We ran PW6B95-D3(BJ)//ωB97X-D3(BJ) on the addition RuOF4(g) + SiH4(g) → RuH(SiH3O)F4(g) (remark: not checked against measurements; spin-contaminated; a species has a lower, rearranged form) and found that its ΔHr(T = 298 K) is 19.9 kJ mol⁻¹.
We ran DFT-PBEsol on the band of the symmetric Si-C stretch of CH3 bonded to Si (one mode per cell) at the reacting site after the step O-H* + O-SiMe2(NMe2)* → (O)2SiMe2* + HNMe2 (earlier: SiMe2(NMe2)2 binds at O-H and loses NMe2 as HNMe2) on hydroxylated α-Al2O3(0001) slab bearing 15.3 bridging OH per square nanometer of surface (in-plane cell area of 1.4 nm²) (remark: such values missed their lab check in r2SCAN+rVV10; the product may have lower forms) and found that its harmonic frequency is 691 cm-1.